DFT results

gaseous ZnEt(SMe)⁺, doublet, cation of: ethyl(methanethiolato)zinc by ωB97X-D3(BJ) => zinc–carbon distance (centre to ligand) 1.937 Å, R_Zn–S 2.336 Å, bond angle ∠(C–Zn–S) 179 deg
periclase (MgO), tin dopant on a magnesium site, charge +2, no free-carrier scattering, 1e20 defects/cm³ by r²SCAN + T-matrix and Boltzmann transport (remark: this method missed its lab check on dopants that give free carriers; the defect's scattering is probably a little low) => κ_lat at 300 K with the defect modeled as a pure force-constant perturbation 47.8 W/m·K
OH-covered a-InGaZnO₄ with 6.9 OH nm⁻², reaction O-Si(OEt)3* + H2O → O-Si(OH)(OEt)2* + EtOH (co-reactant's ligand exchange; following O-H* + Si(OEt)4 → O-Si(OEt)3* + EtOH; the grafted Si is bonded to one O of the surface), 1.16 nm² cell by RPBE//r²SCAN+rVV10 (remark: r2SCAN+rVV10 missed its lab check on barriers; one patch of a glass that a learned potential made; the barrier may be largely the molecule's release from another site) => activation barrier from the adsorbed state 1.33 eV, apparent activation energy (TS relative to the separated reactants) 1.13 eV, reverse barrier height with respect to the products in their adsorbed state 1.30 eV
bare RuAl(110), surface Ru atom (bonded to 6 Al and 4 Ru, and to F of the adsorbate; level with the adsorbate-free surface's top heavy atom) beside reacted HF (split into F (on Al and Ru) and H (on Ru)), coverage 1.00 per nm² by RPBE ΔSCF on r²SCAN+rVV10 geometries (remark: its lab check passed, but had no case like this; other products may be lower) => Ru 3d5/2 core-level shift with respect to the substrate line -0.16 eV
V_O with 2 added F near the a-HfO₂/a-InGaZnO₄ interface, 6.3 Å into the amorphous InGaZnO4 from interface 1 by DFT-r2SCAN (remark: one site in one model; a nearby site is lower; a lower state of another sort isn't counted; a lower structure may be missing; not checked against measurements) => energy of reaction for passivation, atoms referenced to F₂ molecules, Fermi energy at midgap of a-InGaZnO₄ (negative = exothermic) -6.01 eV, passivation reaction energy (negative if exothermic) from 2 HF, releasing H₂, Fermi level at mid-gap of amorphous InGaZnO₄ -0.38 eV
process e⁻ + WO₂(NH₂)₂ → WO₂(NH₂) + NH₂⁻ (dissociative attachment, gas phase) by CCSD(T)//ωB97X-D3(BJ) (remark: not checked against measurements) => thermochemical threshold at 0 K 3.55 eV
non-crystalline In-Zn oxide of metal composition In:Zn = 1:2, O atom (neighbours Zn at 2.11 Å (which has 4 O), In at 2.17 Å (4 O), In at 2.31 Å (6 O), In at 2.35 Å (6 O), In at 2.54 Å (4 O); 2.87 Å from the defect) at an O vacancy (charge +1; the missing O was bonded to 4 In; nearest metals In at 1.9 Å, In at 2.0 Å, In at 2.5 Å, Zn at 2.9 Å and In at 3.0 Å) by DFT-r2SCAN (remark: a learned potential made the glass; it may ionize in a larger cell; this form is never the stable one in HSE06) => integrated s spin density within the atom's PAW sphere 0.010 electrons, α minus β p-electron population in the atom's PAW sphere 0.094 electrons
wurtzite-structure GaN containing 12.5 at.% zinc and 12.5 at.% silicon relative to total cations, stress-free, one quasi-random Ga36Zn6Si6N48 cell by DFT-HSE06 (remark: the same calculation in r2SCAN+rVV10 missed its lab check) => ε_∞ perpendicular to c 5.03, electronic contribution-only relative permittivity ε_∞,33, 3 ∥ c 5.19
dissociative electron attachment to gas-phase Ni(CO)₂(NH₃) producing Ni(CO)₂⁻ and NH₃ by PBE0-D3(BJ)//ωB97X-D3(BJ) (remark: not checked against measurements; the double hybrid and the other functionals disagree) => thermochemical threshold at 0 K 0.26 eV
non-crystalline In-Zn oxide of metal composition In:Zn = 1:5, O atom (bonded to 3 Zn; to 1 In and 3 Zn without the defect; 1.58 Å from the defect) at interstitial H (charge -1; as a hydroxyl; nearest metals Zn at 2.3 Å, Zn at 2.3 Å, In at 2.5 Å, Zn at 2.6 Å and Zn at 2.6 Å) by LAK on r²SCAN geometries (remark: such values missed their lab check; a learned potential made the glass; it may ionize in a larger cell; metals trap two of the electrons, and in HSE06 such forms are almost never as stable as charge +1; includes a lasting rearrangement of the glass) => NQCC C_Q for ¹⁷O 2.36 MHz
gaseous Pd(OH)⁺, triplet, cation of: hydroxopalladium by r²SCAN-D4//ωB97X-D3(BJ) (remark: the singlet is spin-contaminated, so the true gap is probably about twice this) => S–T gap E_singlet − E_triplet (without ZPVE) 0.21 eV
a-InGaZnO (In:Ga:Zn = 1:1:2) with one O atom replaced by F, at an O site originally bonded to Ga at 1.86 Å, Ga at 1.88 Å, Zn at 1.99 Å by DFT-r2SCAN (remark: a learned potential made the glass; not checked against measurements; one site in one model) => energy of the oxygen vacancy filling reaction with half a molecule of F₂ (defect charge 0 unfilled and +1 filled, Fermi level at the conduction band minimum, negative if favoured) -4.79 eV, energy of the oxygen vacancy filling reaction with half a molecule of F₂ (defect charge +2 unfilled and +1 filled, Fermi level at the conduction band minimum, negative if favoured) -4.96 eV
gaseous GeCl3(NEtMe), name: trichloro(ethylmethylamino)germane by ωB97X-D3(BJ) => shortest centre–ligand Ge–Cl bond distance 2.122 Å, longest center-to-ligand Ge–Cl distance 2.138 Å, R_Ge–N 1.795 Å, smallest angle subtended at germanium by two bonded chlorine atoms 106 deg, maximum bond angle θ(Cl-Ge-Cl) 109 deg, θ_min(Cl–Ge–N) 110 deg
CoCp(CO)2 adsorbed on Si(100)-(2×1), with one NH2 and one H on each dimer, and every NH2 on the same side of the row, coverage 0.85 per nm², intact by r²SCAN+rVV10 => distortion energy of the surface on adsorption 0.06 eV, ΔE_def of the adsorbate 0.00 eV, interaction energy (E_int) of the distorted fragments, adsorbate and surface -0.63 eV, non-local van der Waals contribution to the adsorption energy -0.35 eV
monoclinic HfO2 (space group P21/c), Ti on Hf's site by r²SCAN with HSE06 band edges (remark: a further charge may be stable; this method missed its lab check) => most positive stable charge 0.00 e, lowest stable net charge -2 e
the gas-phase dissociation SiCl2(NEt2)⁺ → SiCl(NEt2) + Cl⁺ by ωB97M-V//ωB97X-D3(BJ) (remark: not checked against measurements) => dissociation energy D_0 9.16 eV
amorphous mixed oxide of indium, gallium and zinc in the atomic proportions 2:1:1, O atom (neighbours Ga at 1.84 Å (which has 4 O), Zn at 1.94 Å (3 O), In at 2.10 Å (6 O); 2.87 Å from the defect) at interstitial H (charge -1; as H on metal; nearest metals Zn at 1.6 Å, Zn at 1.7 Å, In at 2.6 Å, Ga at 2.9 Å and Zn at 3.2 Å) by DFT-r2SCAN (remark: not checked against measurements; a learned potential made the glass; usually not the lowest form at this charge; includes a lasting rearrangement of the glass; without the cell's charged background, about 0.2 eV higher per unit of positive charge; with the core hole its sign may differ) => initial-state O 1s core-level shift (CLS) from the mean O binding energy in the defect-free film -0.41 eV, initial-state chemical shift of the O 1s XPS binding energy from the same atom's defect-free value -0.55 eV
the gas-phase reaction Ti(NMe2)3(OiPr) → Ti(NMe2)2(OiPr) + NMe2 by CCSD(T)//PBE0-D3(BJ) (remark: not checked against measurements) => bond dissociation energy at 298 K (as an enthalpy) 340.4 kJ mol⁻¹
breaking of the silicon–oxygen bond of Si(OH)₃–OB(OH)₂, a molecular model of borosilicate glass, by solvent water, 3 further explicit waters, in pure water, associative path by LC-ωPBE-D3(BJ)/SMD//B3LYP-D4 (remark: this method missed its lab check; the change with temperature is unreliable) => log₁₀(k_TST/s⁻¹) per bond (pure H₂O, 80 °C) -0.1, log₁₀(k_TST/s⁻¹) per bond (pure H₂O, 160 °C) 0.4
amorphous mixed oxide of indium, gallium and zinc in the atomic proportions 10:1:1, O atom (bonded to 4 In; 2.89 Å from the defect) at an O vacancy holding one H (charge -1; as H on metal; the missing O was bonded to 4 In; nearest metals In at 2.2 Å, In at 2.2 Å, In at 2.2 Å, In at 2.3 Å and In at 3.6 Å) by DFT-r2SCAN (remark: not checked against measurements; a learned potential made the glass; it may ionize in a larger cell; metals trap two of the electrons, and in HSE06 such forms are almost never as stable as charge +1; without the cell's charged background, about 0.2 eV higher per unit of positive charge; with the core hole its sign may differ) => initial-state O 1s core-level shift (CLS) from the mean O binding energy in the defect-free film 0.46 eV, initial-state chemical shift of the O 1s XPS binding energy from the same atom's defect-free value 0.06 eV
CuAl (space group C2/m), Cu on Al's site, site of multiplicity 2 and symmetry 2/m, cell with β = 125° by r²SCAN + dilute-defect thermodynamics with r²SCAN vibrations (remark: not checked against measurements) => log₁₀ of the thermal-equilibrium defect concentration per lattice site at 400 °C at exact stoichiometry -3.8, log₁₀ of the thermal-equilibrium defect concentration per lattice site at 400 °C for an 0.2 at.% Al excess -5.0, log₁₀ of the thermal-equilibrium defect concentration per lattice site at 400 °C for an 0.2 at.% Cu excess -2.8
gaseous TiCl(NH2)2, name: diamidochlorotitanium by CCSD(T)//ωB97X-D3(BJ) (remark: not checked against measurements) => adiabatic ionization energy (AIE) 7.17 eV
ZrO₂ + 6.25 at.% Y (cation basis), orthorhombic Pbca, antipolar, with 1.56% of O sites empty to balance the dopant charge, clamped to the polar phase's (001) plane at +2% biaxial strain, in its own lowest orientation, one quasi-random Zr30Y2O63 cell by r²SCAN+rVV10 => mean atomic charge of Y from Bader analysis 2.24 e, mean atomic charge of Zr from Bader analysis 2.69 e, mean atomic charge of O from Bader analysis -1.35 e
bare Al(111), surface Al atom (bonded to 9 Al, and to N of the adsorbate; 0.2 Å above the adsorbate-free surface's top heavy atom; one of 2 alike) beside intact adsorbed NH2, coverage 0.91 per nm² by r²SCAN ΔSCF on r²SCAN+rVV10 geometries (remark: its lab check passed, but had no case like this) => binding energy of the Al 2p3/2 photoemission line (zero at the Fermi level, calibrated using one measured line) 73.07 eV, Al 2p3/2 core-level shift with respect to the substrate line 0.42 eV, initial-state contribution to the Al 2p3/2 core-level shift relative to the substrate peak 0.40 eV, screening component of the substrate-referenced aluminum 2p3/2 binding-energy shift 0.02 eV